Calculated properties

[r2SCAN+rVV10] pristine Mo(110), surface Mo atom (bonded to 10 Mo, and to S of the adsorbate; level with the adsorbate-free surface's top heavy atom; one of 3 alike) beside reacted HexSH (split into C6H13S (on Mo) and H (on Mo)), coverage 0.89 per nm² (remark: other products may be lower): length of the shortest molybdenum–molybdenum bond = 2.66 angstrom, longest Mo-Mo bond distance = 3.28 angstrom, interatomic distance of the Mo-S bond (substrate to adsorbate) = 2.40 angstrom